Formula  Space group  System  Theory  Longest P–neighbour distance in the first coordination sphere [Å]  Mean transverse strain ε$_{trans}$ [%]
B$_{2}$NP  Amm2  uniaxially strained by -1.5% along [100]  PBE+D3(BJ)  2.016  0.242